{"formula": "orthorhombic HfVPt₂", "sg": "Imma, no. 74", "xc": "DFT-r2SCAN", "mean bond length at the V site for 10-fold coordination [angstrom]": 2.820}